First-principles data

| formula | space group | case | method | remark | result |
|---|---|---|---|---|---|
| beta-Ga2O3 | C2/m | B on O's site, on the 4i site with 3 Ga neighbours at a mean 1.91 Å | DFT-HSE06 | this charge state isn't settled | distance from the B atom to its nearest neighbour, O (charge +5) 1.47 Å; displacement of the B atom from the lattice site (charge +5) 3.44 Å; distance from the B atom to its nearest neighbour, O (charge +3) 1.46 Å; displacement of the B atom from the lattice site (charge +3) 1.79 Å; distance from the B atom to its nearest neighbour, O (charge +1) 1.54 Å; displacement of the B atom from the lattice site (charge +1) 1.71 Å |
| HfZrO4 | P-1 | B on O's site, an ordered alloy, on the 2i site with 1 Hf + 2 Zr + 1 O neighbours at a mean 2.20 Å | DFT-HSE06 | - | distance from the B atom to its nearest neighbour, O (charge +5) 1.46 Å; displacement of the B atom from the lattice site (charge +5) 2.04 Å; distance from the B atom to its nearest neighbour, O (charge +3) 1.49 Å; displacement of the B atom from the lattice site (charge +3) 1.40 Å; distance from the B atom to its nearest neighbour, O (charge +1) 1.52 Å; displacement of the B atom from the lattice site (charge +1) 1.38 Å |
| A-type La2O3 | - | substitutional boron impurity at the oxygen site, at the 1a Wyckoff position with 6 La + 6 O neighbours, average distance 2.94 Å | DFT-HSE06 | - | distance from the B atom to its nearest neighbour, O (charge +5) 1.37 Å; displacement of the B atom from the lattice site (charge +5) 0.80 Å; distance from the B atom to its nearest neighbour, O (charge +3) 1.41 Å; displacement of the B atom from the lattice site (charge +3) 0.34 Å; distance from the B atom to its nearest neighbour, O (charge +1) 1.43 Å; displacement of the B atom from the lattice site (charge +1) 0.21 Å |
| LiNbO3-type TaLiO3 | - | interstitial boron | DD-RSH-CAM | - | distance from the B atom to its nearest neighbour, O (charge +3) 1.35 Å; distance from the B atom to its nearest neighbour, O (charge +1) 1.47 Å; distance from the B atom to its nearest neighbour, O (charge -1) 1.40 Å |
| monoclinic ZrO2 | P21/c | B on O's site, on the 4e site with 3 Zr + 1 O neighbours at a mean 2.21 Å | DFT-HSE06 | - | distance from the B atom to its nearest neighbour, O (charge +5) 1.36 Å; displacement of the B atom from the lattice site (charge +5) 2.47 Å; distance from the B atom to its nearest neighbour, O (charge +3) 1.48 Å; displacement of the B atom from the lattice site (charge +3) 1.39 Å; distance from the B atom to its nearest neighbour, O (charge +1) 1.51 Å; displacement of the B atom from the lattice site (charge +1) 1.40 Å |
| rhombohedral YOF | R-3m | substitutional boron impurity at the yttrium site | DD-RSH-CAM | this charge state isn't settled | distance from the B atom to its nearest neighbour, O (charge +4) 1.34 Å; displacement of the B atom from the lattice site (charge +4) 1.35 Å; distance from the B atom to its nearest neighbour, O (charge +3) 1.41 Å; displacement of the B atom from the lattice site (charge +3) 1.11 Å; distance from the B atom to its nearest neighbour, O (charge +1) 1.43 Å; displacement of the B atom from the lattice site (charge +1) 1.11 Å |
| bixbyite Dy2O3 | - | substitutional boron impurity at the dysprosium site, Wyckoff 8a site, 6-fold coordinated by O, mean neighbour distance 2.28 Å | DFT-HSE06 | this charge state isn't settled | distance from the B atom to its nearest neighbour, O (charge +4) 1.39 Å; displacement of the B atom from the lattice site (charge +4) 1.13 Å; distance from the B atom to its nearest neighbour, O (charge +3) 1.39 Å; displacement of the B atom from the lattice site (charge +3) 1.18 Å; distance from the B atom to its nearest neighbour, O (charge +1) 1.39 Å; displacement of the B atom from the lattice site (charge +1) 1.20 Å |
| GaInZnO4 | R3m | interstitial boron | DFT-r2SCAN | - | distance from the B atom to its nearest neighbour, O (charge +3) 1.38 Å |